First-principles data

hydroxylated α-Al2O3(0001), with 15.3 bridging OH per nm², gain peak (mostly the O-H stretch of hydrogen-bonded OH bonded to two Al) in the infrared difference spectrum (after less before, reacting groups only, field normal to the surface, 20 cm-1 line width) of the step O-SiMe3* + Al2Me6 → O-Al2Me5* + SiMe4 (earlier: SiMe3(NMe2) binds at O-H and loses NMe2 as HNMe2), 1.4 nm² cell
functional: r2SCAN+rVV10
remark: not checked against measurements; the product may have lower forms
infrared intensity gained (per cell, as that of one line of the same height): 180 km/mol

clean β-Si<sub>3</sub>N<sub>4</sub>(0001) slab, gain peak (mostly the antisymmetric deformation of CH3 bonded to N; the higher in wavenumber of 2 such) in the infrared difference spectrum (after less before, reacting groups only, field normal to the surface, 20 cm-1 line width) of the step SiMe3(NMe2) → SiMe3* + NMe2*, 1.5 nm² per periodic cell
functional: r2SCAN+rVV10
remark: not checked against measurements; the product may have lower forms
infrared intensity gained (per cell, as that of one line of the same height): 12 km/mol

H-passivated Si(100)-2×1 surface made up of H–Si–Si–H dimers, gain peak (mostly the rock of CH3 bonded to N; the lower in wavenumber of 2 such) in the infrared difference spectrum (after less before, reacting groups only, field normal to the surface, 20 cm-1 line width) of the step Si-H* + HfCp(NMe2)3 → Si-Hf(C5H5)(NMe2)2* + HNMe2, 1.2 nm² per periodic cell
functional: r2SCAN+rVV10
remark: not checked against measurements; the product may have lower forms
infrared intensity gained (per cell, as that of one line of the same height): 2.1 km/mol

α-cristobalite SiO<sub>2</sub>(101) surface with 4.9 single silanol groups per nm², gain peak (mostly the O-H stretch of weakly hydrogen-bonded OH bonded to Si) in the infrared difference spectrum (after less before, reacting groups only, field normal to the surface, 20 cm-1 line width) of the step O-H* + Ru(EtCp)(dmpd) → O-Ru(dmpd)* + EtCpH (dmpd = 2,4-dimethylpentadienyl), 1.6 nm² per periodic cell
functional: r2SCAN+rVV10
remark: not checked against measurements; the product may have lower forms
infrared intensity gained (per cell, as that of one line of the same height): 220 km/mol